Calculated properties

Within DFT-r2SCAN, WMnB [Pnma] is found to have a calculated E_g (with SOC) of 0.00 eV. Within DFT-r2SCAN, BaPtIn3 [I4mm] is found to have a calculated E_g (with SOC) of 0.00 eV.